Simulation summary

Task: estimate the HSE06 hybrid DFT result for substitutional copper on the hafnium site in hafnon (hafnium(IV) silicate) (charge +1, spin 2, about C1 symmetry, nucleus: Cu with 5 O at 1.93 to 2.06 Å, part of the defect and with the most spin) (remark: transition-metal guests' couplings missed their lab check; a lower, rearranged state exists; much of the isotropic part may be the PAW potential's error; the orbital term is left out, and may be large).
Answer: principal ⁶³Cu hyperfine value (smallest in size) -117 MHz, principal ⁶³Cu hyperfine value (middle in size) -141 MHz, principal ⁶³Cu hyperfine value (largest in size) -159 MHz and core-polarization part of the isotropic ⁶³Cu hyperfine coupling -81.9 MHz